First-principles data

[ωB97M-V/SMD//B3LYP-D4] aqueous cleavage of the Si-O bond of Si(CH₂CH₂CF₃)(OH)₂-OSiH₃ (a cluster model of a low-k film or a silane's monolayer) by acid hydrolysis with H₃O⁺, 3 further explicit waters, etchant at 1 mol/L, associative path (remark: this method missed its lab check; probably too high, as the hydronium must stay beside the bond): gas-phase electronic part of the Gibbs energy barrier at 25 °C = 10.5 kJ/mol, continuum solvation part of the Gibbs energy barrier at 25 °C = 12.8 kJ/mol, zero-point part of the Gibbs energy barrier at 25 °C = 8.6 kJ/mol, thermal enthalpy part of the Gibbs energy barrier at 25 °C = -6.6 kJ/mol, entropic (-TΔS) part of the Gibbs energy barrier at 25 °C = 71.9 kJ/mol
[ωB97M-V/SMD//B3LYP-D4] H₃O⁺-mediated Si–O bond hydrolysis in Si(OH)₂F–OSi(OH)₃ (SiO₂ cluster model) in aqueous solution, 6 further explicit waters, etchant at 1 mol/L, associative path (remark: this method missed its lab check; probably too high, as the hydronium must stay beside the bond): gas-phase electronic part of the Gibbs energy barrier at 25 °C = -51.0 kJ/mol, continuum solvation part of the Gibbs energy barrier at 25 °C = 25.9 kJ/mol, zero-point part of the Gibbs energy barrier at 25 °C = 16.6 kJ/mol, thermal enthalpy part of the Gibbs energy barrier at 25 °C = -6.1 kJ/mol, entropic (-TΔS) part of the Gibbs energy barrier at 25 °C = 70.1 kJ/mol
[ωB97M-V/SMD//B3LYP-D4] silicon–carbon bond rupture by HF together with a second HF in water for the Si(OSiH₃)(OH)₂–CH₃ cluster representing a low-k organosilicate, 3 further explicit waters, etchant at 1 mol/L, its parts already together, associative path (remark: this method missed its lab check): gas-phase electronic part of the Gibbs energy barrier at 25 °C = 91.3 kJ/mol, continuum solvation part of the Gibbs energy barrier at 25 °C = 5.5 kJ/mol, zero-point part of the Gibbs energy barrier at 25 °C = 11.6 kJ/mol, thermal enthalpy part of the Gibbs energy barrier at 25 °C = -5.8 kJ/mol, entropic (-TΔS) part of the Gibbs energy barrier at 25 °C = 68.3 kJ/mol
[ωB97M-V/SMD//B3LYP-D4] reaction of H₂O₂ with Sn(OH)₂F–OSn(OH)₃ (model compound for SnO₂) in water that cleaves the Sn–O linkage but not the reagent's O–O bond, 3 further explicit waters, etchant at 1 mol/L, a path on which the metal first binds the new group (remark: this method missed its lab check; the metal has fewer neighbors than in many solids, so may react far more easily than its film; the metal may hold too few waters; ωB97M-V's barriers on metals are below measured ones; forms with a further bridge, which can be much lower, were left out): gas-phase electronic part of the Gibbs energy barrier at 25 °C = 96.8 kJ/mol, continuum solvation part of the Gibbs energy barrier at 25 °C = -46.5 kJ/mol, zero-point part of the Gibbs energy barrier at 25 °C = -1.1 kJ/mol, thermal enthalpy part of the Gibbs energy barrier at 25 °C = -1.7 kJ/mol, entropic (-TΔS) part of the Gibbs energy barrier at 25 °C = 3.0 kJ/mol
[ωB97M-V/SMD//B3LYP-D4] Si–O scission in Si(OH)₃-OH by HF(aq), 6 further explicit waters, etchant at 1 mol/L, associative path (remark: this method missed its lab check): gas-phase electronic part of the Gibbs energy barrier at 25 °C = -53.1 kJ/mol, continuum solvation part of the Gibbs energy barrier at 25 °C = 33.2 kJ/mol, zero-point part of the Gibbs energy barrier at 25 °C = 19.4 kJ/mol, thermal enthalpy part of the Gibbs energy barrier at 25 °C = -5.2 kJ/mol, entropic (-TΔS) part of the Gibbs energy barrier at 25 °C = 63.5 kJ/mol
[ωB97M-V/SMD//B3LYP-D4] aqueous oxidation of the Si-Si bond of SiH-Si under the dimer of a nine-atom cage cut from Si(100) and capped with H (a cluster model of silicon) by peracetic acid, 3 further explicit waters, etchant at 1 mol/L, multistep oxidation (remark: this method missed its lab check): gas-phase electronic part of the Gibbs energy barrier at 25 °C = 101.5 kJ/mol, continuum solvation part of the Gibbs energy barrier at 25 °C = -45.5 kJ/mol, zero-point part of the Gibbs energy barrier at 25 °C = -2.6 kJ/mol, thermal enthalpy part of the Gibbs energy barrier at 25 °C = 0.6 kJ/mol, entropic (-TΔS) part of the Gibbs energy barrier at 25 °C = 54.4 kJ/mol
[ωB97M-V/SMD//B3LYP-D4] H₃O⁺-assisted aqueous reaction of H₃PO₄ with the low-k SiOCH model cluster Si(CH₃)₃-OSiH₃ that breaks the Si–O bond, 3 further explicit waters, etchant at 1 mol/L, its parts already together, direct path with no adduct (remark: this method missed its lab check): gas-phase electronic part of the Gibbs energy barrier at 25 °C = 19.5 kJ/mol, continuum solvation part of the Gibbs energy barrier at 25 °C = 4.1 kJ/mol, zero-point part of the Gibbs energy barrier at 25 °C = 11.8 kJ/mol, thermal enthalpy part of the Gibbs energy barrier at 25 °C = -0.5 kJ/mol
[ωB97M-V/SMD//B3LYP-D4] aqueous Si-N bond scission in Si(NHSiH₃)(NH₂)₂-NH₂ (a cluster representing silicon nitride) by H₃PO₄ in the presence of H₃O⁺, 3 further explicit waters, etchant at 1 mol/L, its parts already together, associative path (remark: this method missed its lab check; ωB97M-V's Si-N barriers are far below those from measured etch rates): gas-phase electronic part of the Gibbs energy barrier at 25 °C = -66.4 kJ/mol, continuum solvation part of the Gibbs energy barrier at 25 °C = 119.9 kJ/mol, zero-point part of the Gibbs energy barrier at 25 °C = -17.3 kJ/mol, thermal enthalpy part of the Gibbs energy barrier at 25 °C = 1.8 kJ/mol, entropic (-TΔS) part of the Gibbs energy barrier at 25 °C = -4.6 kJ/mol
[ωB97M-V/SMD//B3LYP-D4] breaking of the Sn-O bond in a cluster model of SnO₂, Sn(OH)₂F-OSn(OH)₃, on reaction with HF₂⁻ in the aqueous phase, 3 further explicit waters, etchant at 1 mol/L, a path on which the metal first binds the new group (remark: this method missed its lab check; the metal has fewer neighbors than in many solids, so may react far more easily than its film; the metal may hold too few waters; ωB97M-V's barriers on metals are below measured ones; forms with a further bridge, which can be much lower, were left out): gas-phase electronic part of the Gibbs energy barrier at 25 °C = 95.8 kJ/mol, continuum solvation part of the Gibbs energy barrier at 25 °C = -19.2 kJ/mol, zero-point part of the Gibbs energy barrier at 25 °C = 0.3 kJ/mol, thermal enthalpy part of the Gibbs energy barrier at 25 °C = -0.5 kJ/mol, entropic (-TΔS) part of the Gibbs energy barrier at 25 °C = 1.1 kJ/mol
[ωB97M-V/SMD//B3LYP-D4] Ti–O bond cleavage in Ti(OH)₃-OTi(OH)₃ (a cluster model of TiO₂) by H₃PO₄ in aqueous solution, no further explicit waters, etchant at 1 mol/L, a path on which the metal first binds the new group (remark: this method missed its lab check; the metal has fewer neighbors than in many solids, so may react far more easily than its film; the metal may hold too few waters; ωB97M-V's barriers on metals are below measured ones; forms with a further bridge, which can be much lower, were left out): gas-phase electronic part of the Gibbs energy barrier at 25 °C = 0.9 kJ/mol, continuum solvation part of the Gibbs energy barrier at 25 °C = 57.7 kJ/mol, zero-point part of the Gibbs energy barrier at 25 °C = -2.7 kJ/mol, thermal enthalpy part of the Gibbs energy barrier at 25 °C = -3.4 kJ/mol, entropic (-TΔS) part of the Gibbs energy barrier at 25 °C = 6.0 kJ/mol
[ωB97M-V/SMD//B3LYP-D4] aqueous reaction in which ClO⁻ oxidizes the silicon–silicon bond of Si(OH)F-Si on an edge of the hydrogen-capped ten-silicon cage representing the silicon (100) face, 3 further explicit waters, etchant at 1 mol/L, multistep oxidation (remark: this method missed its lab check; rough, as its top isn't a saddle; only the oxidant's O transfer was searched, and its Cl transfer may be much faster): gas-phase electronic part of the Gibbs energy barrier at 25 °C = -131.3 kJ/mol, continuum solvation part of the Gibbs energy barrier at 25 °C = 77.8 kJ/mol, zero-point part of the Gibbs energy barrier at 25 °C = 11.8 kJ/mol, thermal enthalpy part of the Gibbs energy barrier at 25 °C = -2.8 kJ/mol, entropic (-TΔS) part of the Gibbs energy barrier at 25 °C = 66.0 kJ/mol
[ωB97M-V/SMD//B3LYP-D4] Si-H bond oxidation by H₂O₂ together with HCl in water, with the Si(OSiH₃)₂(SiH₃)-H cluster representing silicon's native oxide, 3 further explicit waters, etchant at 1 mol/L, its parts already together, one-step oxidation (remark: this method missed its lab check): gas-phase electronic part of the Gibbs energy barrier at 25 °C = 97.8 kJ/mol, continuum solvation part of the Gibbs energy barrier at 25 °C = -29.1 kJ/mol, zero-point part of the Gibbs energy barrier at 25 °C = 0.5 kJ/mol, thermal enthalpy part of the Gibbs energy barrier at 25 °C = -0.6 kJ/mol, entropic (-TΔS) part of the Gibbs energy barrier at 25 °C = 57.5 kJ/mol
[ωB97M-V/SMD//B3LYP-D4] the aqueous cleavage of the Si-O bond of Si(OSiH3)2(OH)-OH (a cluster model of SiO2) by acid hydrolysis with H3O⁺, 3 further explicit waters, etchant at 1 mol/L, associative path (remark: this method missed its lab check; probably too high, as the hydronium must stay beside the bond): gas-phase electronic part of the Gibbs energy barrier at 25 °C = -35.7 kJ/mol, continuum solvation part of the Gibbs energy barrier at 25 °C = 43.8 kJ/mol, zero-point part of the Gibbs energy barrier at 25 °C = 8.1 kJ/mol, thermal enthalpy part of the Gibbs energy barrier at 25 °C = -0.4 kJ/mol, entropic (-TΔS) part of the Gibbs energy barrier at 25 °C = 56.1 kJ/mol
[ωB97M-V/SMD//B3LYP-D4] the aqueous oxidation of the Ge-Si bond of GeH(SiH3)2-SiH3 (a cluster model of SiGe) by H2O2 with HF, 3 further explicit waters, etchant at 1 mol/L, its parts already together, multistep oxidation (remark: this method missed its lab check; ωB97M-V's barriers for Ge and SiGe are far above those from measured etch rates): gas-phase electronic part of the Gibbs energy barrier at 25 °C = 114.4 kJ/mol, continuum solvation part of the Gibbs energy barrier at 25 °C = -37.0 kJ/mol, zero-point part of the Gibbs energy barrier at 25 °C = -3.1 kJ/mol, thermal enthalpy part of the Gibbs energy barrier at 25 °C = 0.4 kJ/mol, entropic (-TΔS) part of the Gibbs energy barrier at 25 °C = 51.7 kJ/mol
[ωB97M-V/SMD//B3LYP-D4] aqueous-phase reaction of H2O with Si(SiH₃)(OH)₂-SiH₃ (Si cluster model) that breaks the Si-Si bond, 4 further explicit waters, in pure water, direct path with no adduct (remark: this method missed its lab check): gas-phase electronic part of the Gibbs energy barrier at 25 °C = 47.0 kJ/mol, continuum solvation part of the Gibbs energy barrier at 25 °C = -19.8 kJ/mol, zero-point part of the Gibbs energy barrier at 25 °C = 7.4 kJ/mol, thermal enthalpy part of the Gibbs energy barrier at 25 °C = -4.5 kJ/mol, entropic (-TΔS) part of the Gibbs energy barrier at 25 °C = 58.0 kJ/mol
[ωB97M-V/SMD//B3LYP-D4] Si–Sb bond breaking in the Sb-doped Si model cluster Si(OH)₃–SbH₂ by HF₂⁻ in water, 3 further explicit waters, etchant at 1 mol/L, associative path (remark: this method missed its lab check): gas-phase electronic part of the Gibbs energy barrier at 25 °C = -111.2 kJ/mol, continuum solvation part of the Gibbs energy barrier at 25 °C = 90.3 kJ/mol, zero-point part of the Gibbs energy barrier at 25 °C = 15.6 kJ/mol, thermal enthalpy part of the Gibbs energy barrier at 25 °C = -3.2 kJ/mol, entropic (-TΔS) part of the Gibbs energy barrier at 25 °C = 61.7 kJ/mol
[ωB97M-V/SMD//B3LYP-D4] ZrF₃-OSi(OH)₃ (cluster model of zirconium silicate) undergoing acid hydrolysis of its Zr-O bond by H₃O⁺ in water, 3 further explicit waters, etchant at 1 mol/L, hydrolysis (remark: this method missed its lab check; B3LYP-D4 and ωB97M-V disagree, so the saddle may be misplaced; the metal has fewer neighbors than in many solids, so may react far more easily than its film; the metal may hold too few waters; ωB97M-V's barriers on metals are below measured ones; forms with a further bridge, which can be much lower, were left out): gas-phase electronic part of the Gibbs energy barrier at 25 °C = -10.8 kJ/mol, continuum solvation part of the Gibbs energy barrier at 25 °C = 12.1 kJ/mol, zero-point part of the Gibbs energy barrier at 25 °C = 0.6 kJ/mol, thermal enthalpy part of the Gibbs energy barrier at 25 °C = -0.7 kJ/mol, entropic (-TΔS) part of the Gibbs energy barrier at 25 °C = 3.3 kJ/mol
[ωB97M-V/SMD//B3LYP-D4] the aqueous cleavage of the Si-Si bond of SiH2(NH2)-SiH3 (a cluster model of silicon-rich nitride) by OH⁻, 3 further explicit waters, etchant at 1 mol/L, associative path (remark: this method missed its lab check): gas-phase electronic part of the Gibbs energy barrier at 25 °C = -49.5 kJ/mol, continuum solvation part of the Gibbs energy barrier at 25 °C = 35.3 kJ/mol, zero-point part of the Gibbs energy barrier at 25 °C = 1.9 kJ/mol, thermal enthalpy part of the Gibbs energy barrier at 25 °C = -1.3 kJ/mol, entropic (-TΔS) part of the Gibbs energy barrier at 25 °C = 51.3 kJ/mol
[ωB97M-V/SMD//B3LYP-D4] aqueous oxidation of the Si-H bond of SiH-H on an edge of a ten-atom cage cut from silicon and capped with H, as on a (100) face (a cluster model of silicon) by H2O2 with F⁻, 3 further explicit waters, etchant at 1 mol/L, its parts already together, multistep oxidation (remark: this method missed its lab check): gas-phase electronic part of the Gibbs energy barrier at 25 °C = -2.7 kJ/mol, continuum solvation part of the Gibbs energy barrier at 25 °C = 85.7 kJ/mol, zero-point part of the Gibbs energy barrier at 25 °C = -8.8 kJ/mol, thermal enthalpy part of the Gibbs energy barrier at 25 °C = 1.7 kJ/mol, entropic (-TΔS) part of the Gibbs energy barrier at 25 °C = 50.7 kJ/mol
[ωB97M-V/SMD//B3LYP-D4] Si–C bond breaking by OH⁻ ions in aqueous solution for Si(OH)₃–C₆H₅, a cluster model of an unexposed or plasma-treated low-k dielectric film, 3 further explicit waters, etchant at 1 mol/L, associative path (remark: this method missed its lab check; B3LYP-D4 and ωB97M-V disagree, so the saddle may be misplaced): gas-phase electronic part of the Gibbs energy barrier at 25 °C = 67.4 kJ/mol, continuum solvation part of the Gibbs energy barrier at 25 °C = 37.0 kJ/mol, zero-point part of the Gibbs energy barrier at 25 °C = 3.1 kJ/mol, thermal enthalpy part of the Gibbs energy barrier at 25 °C = -6.0 kJ/mol, entropic (-TΔS) part of the Gibbs energy barrier at 25 °C = 14.0 kJ/mol
[ωB97M-V/SMD//B3LYP-D4] Si-O bond breaking by H₂F₃⁻ in the water-solvated Si(CH₃)(OH)₂-OSi(OH)₃ cluster model of a low-permittivity organosilicate, 3 further explicit waters, etchant at 1 mol/L, associative path (remark: this method missed its lab check): gas-phase electronic part of the Gibbs energy barrier at 25 °C = 94.2 kJ/mol, continuum solvation part of the Gibbs energy barrier at 25 °C = -32.1 kJ/mol, zero-point part of the Gibbs energy barrier at 25 °C = -2.5 kJ/mol, thermal enthalpy part of the Gibbs energy barrier at 25 °C = -1.7 kJ/mol, entropic (-TΔS) part of the Gibbs energy barrier at 25 °C = 3.5 kJ/mol
[ωB97M-V/SMD//B3LYP-D4] the aqueous cleavage of the Si-N bond of Si(OPO(OH)2)(OH)2-NHSiH3 (a cluster model of nitride in phosphoric acid) by HF with H3PO4, 3 further explicit waters, etchant at 1 mol/L, its parts already together, associative path (remark: this method missed its lab check; ωB97M-V's Si-N barriers are far below those from measured etch rates): gas-phase electronic part of the Gibbs energy barrier at 25 °C = 100.0 kJ/mol, continuum solvation part of the Gibbs energy barrier at 25 °C = -31.3 kJ/mol, zero-point part of the Gibbs energy barrier at 25 °C = -2.8 kJ/mol, thermal enthalpy part of the Gibbs energy barrier at 25 °C = -0.8 kJ/mol, entropic (-TΔS) part of the Gibbs energy barrier at 25 °C = -1.3 kJ/mol
[ωB97M-V/SMD//B3LYP-D4] Ga–Sb bond cleavage in Ga(OH)₂(H₂O)-SbH₂ (a cluster model of GaSb) by HBr in aqueous solution, 3 further explicit waters, etchant at 1 mol/L, its parts already together, a path on which the metal first binds the new group (remark: this method missed its lab check; the metal has fewer neighbors than in many solids, so may react far more easily than its film; the metal may hold too few waters; ωB97M-V's barriers on metals are below measured ones): gas-phase electronic part of the Gibbs energy barrier at 25 °C = 141.8 kJ/mol, continuum solvation part of the Gibbs energy barrier at 25 °C = -27.5 kJ/mol, zero-point part of the Gibbs energy barrier at 25 °C = -12.5 kJ/mol, thermal enthalpy part of the Gibbs energy barrier at 25 °C = -3.1 kJ/mol, entropic (-TΔS) part of the Gibbs energy barrier at 25 °C = 8.3 kJ/mol
[ωB97M-V/SMD//B3LYP-D4] silicon–hydrogen bond cleavage by the OH⁻ ion in water for silicon modeled as a Si(SiH₃)₃-H cluster, no further explicit waters, etchant at 1 mol/L, associative path (remark: this method missed its lab check; with so few waters the barrier may be far off): gas-phase electronic part of the Gibbs energy barrier at 25 °C = 71.2 kJ/mol, continuum solvation part of the Gibbs energy barrier at 25 °C = -19.1 kJ/mol, zero-point part of the Gibbs energy barrier at 25 °C = -7.8 kJ/mol, thermal enthalpy part of the Gibbs energy barrier at 25 °C = -1.8 kJ/mol, entropic (-TΔS) part of the Gibbs energy barrier at 25 °C = 3.5 kJ/mol
[ωB97M-V/SMD//B3LYP-D4] water-only wet step that hydrolyses the Si-O bond of Si(CH₂Cl)(CH₃)₂-OSiH₃ (silylated oxide or low-k film cluster model), 3 further explicit waters, in pure water, associative path (remark: this method missed its lab check): gas-phase electronic part of the Gibbs energy barrier at 25 °C = 83.5 kJ/mol, continuum solvation part of the Gibbs energy barrier at 25 °C = 1.0 kJ/mol, zero-point part of the Gibbs energy barrier at 25 °C = -0.7 kJ/mol, thermal enthalpy part of the Gibbs energy barrier at 25 °C = -4.5 kJ/mol, entropic (-TΔS) part of the Gibbs energy barrier at 25 °C = 54.8 kJ/mol
[ωB97M-V/SMD//B3LYP-D4] aqueous cleavage of the Ga-O bond of Ga(OH)2(H2O)-OZn(OH)(H2O)2 (a cluster model of an oxide of In, Ga, Zn or Sn, such as IGZO or ITO) by H2O2 (keeping its O-O bond), 3 further explicit waters, etchant at 1 mol/L, a path on which the metal first binds the new group (remark: this method missed its lab check; the metal has fewer neighbors than in many solids, so may react far more easily than its film; the metal may hold too few waters; ωB97M-V's barriers on metals are below measured ones; forms with a further bridge, which can be much lower, were left out): gas-phase electronic part of the Gibbs energy barrier at 25 °C = 142.6 kJ/mol, continuum solvation part of the Gibbs energy barrier at 25 °C = -97.5 kJ/mol, zero-point part of the Gibbs energy barrier at 25 °C = -7.8 kJ/mol, thermal enthalpy part of the Gibbs energy barrier at 25 °C = 2.1 kJ/mol, entropic (-TΔS) part of the Gibbs energy barrier at 25 °C = -3.1 kJ/mol
[ωB97M-V/SMD//B3LYP-D4] the aqueous cleavage of the Ga-P bond of Ga(OH)2(H2O)-PH2 (a cluster model of GaP) by H3PO4, 3 further explicit waters, etchant at 1 mol/L, a path on which the metal first binds the new group (remark: this method missed its lab check; the metal has fewer neighbors than in many solids, so may react far more easily than its film; the metal may hold too few waters; ωB97M-V's barriers on metals are below measured ones): gas-phase electronic part of the Gibbs energy barrier at 25 °C = 102.2 kJ/mol, continuum solvation part of the Gibbs energy barrier at 25 °C = -28.6 kJ/mol, zero-point part of the Gibbs energy barrier at 25 °C = -8.5 kJ/mol, entropic (-TΔS) part of the Gibbs energy barrier at 25 °C = 6.3 kJ/mol
[ωB97M-V/SMD//B3LYP-D4] the aqueous cleavage of the Si-O bond of Si(OH)3-OPO(OH)2 (a cluster model of phosphosilicate glass) by H2F3⁻, 3 further explicit waters, etchant at 1 mol/L, associative path (remark: this method missed its lab check): gas-phase electronic part of the Gibbs energy barrier at 25 °C = 47.3 kJ/mol, continuum solvation part of the Gibbs energy barrier at 25 °C = -17.0 kJ/mol, zero-point part of the Gibbs energy barrier at 25 °C = 1.4 kJ/mol, thermal enthalpy part of the Gibbs energy barrier at 25 °C = -3.5 kJ/mol, entropic (-TΔS) part of the Gibbs energy barrier at 25 °C = 9.0 kJ/mol
[ωB97M-V/SMD//B3LYP-D4] Nb–O bond cleavage in NbO(OH)₂-ONbO(OH)₂ (a cluster model of Nb₂O₅) by HCl in aqueous solution, 3 further explicit waters, etchant at 1 mol/L, its parts already together, a path on which the metal first binds the new group (remark: this method missed its lab check; the metal has fewer neighbors than in many solids, so may react far more easily than its film; the metal may hold too few waters; ωB97M-V's barriers on metals are below measured ones; forms with a further bridge, which can be much lower, were left out): gas-phase electronic part of the Gibbs energy barrier at 25 °C = 8.4 kJ/mol, continuum solvation part of the Gibbs energy barrier at 25 °C = 35.2 kJ/mol, zero-point part of the Gibbs energy barrier at 25 °C = -8.6 kJ/mol, thermal enthalpy part of the Gibbs energy barrier at 25 °C = -3.1 kJ/mol, entropic (-TΔS) part of the Gibbs energy barrier at 25 °C = 5.6 kJ/mol
[ωB97M-V/SMD//B3LYP-D4] the aqueous cleavage of the Si-O bond of SiF3-OSiH3 (a cluster model of SiO2) by HF2⁻, no further explicit waters, etchant at 1 mol/L, associative path (remark: this method missed its lab check; with so few waters the barrier may be far off): gas-phase electronic part of the Gibbs energy barrier at 25 °C = 91.6 kJ/mol, continuum solvation part of the Gibbs energy barrier at 25 °C = -24.6 kJ/mol, zero-point part of the Gibbs energy barrier at 25 °C = -9.9 kJ/mol, thermal enthalpy part of the Gibbs energy barrier at 25 °C = -1.9 kJ/mol, entropic (-TΔS) part of the Gibbs energy barrier at 25 °C = 5.4 kJ/mol
[ωB97M-V/SMD//B3LYP-D4] breaking of the Sc-N bond in a cluster model of ScN, ScF₂(H₂O)-NHSc(OH)₂(H₂O), on reaction with OH⁻ in the aqueous phase, 3 further explicit waters, etchant at 1 mol/L, hydrolysis (remark: this method missed its lab check; the metal has fewer neighbors than in many solids, so may react far more easily than its film; the metal may hold too few waters; ωB97M-V's barriers on metals are below measured ones; forms with a further bridge, which can be much lower, were left out): gas-phase electronic part of the Gibbs energy barrier at 25 °C = 96.1 kJ/mol, continuum solvation part of the Gibbs energy barrier at 25 °C = -42.0 kJ/mol, zero-point part of the Gibbs energy barrier at 25 °C = -8.5 kJ/mol, thermal enthalpy part of the Gibbs energy barrier at 25 °C = 1.8 kJ/mol, entropic (-TΔS) part of the Gibbs energy barrier at 25 °C = -2.2 kJ/mol
[ωB97M-V/SMD//B3LYP-D4] wet-etch step in which water, helped by NH₃, breaks the Si-Si bond of SiH₂-Si on an edge of a ten-atom silicon cluster terminated by H (cluster model of the (100) Si face), 3 further explicit waters, etchant at 1 mol/L, direct path with no adduct (remark: this method missed its lab check): gas-phase electronic part of the Gibbs energy barrier at 25 °C = 39.6 kJ/mol, continuum solvation part of the Gibbs energy barrier at 25 °C = -15.6 kJ/mol, zero-point part of the Gibbs energy barrier at 25 °C = -3.4 kJ/mol, thermal enthalpy part of the Gibbs energy barrier at 25 °C = 2.3 kJ/mol, entropic (-TΔS) part of the Gibbs energy barrier at 25 °C = 51.3 kJ/mol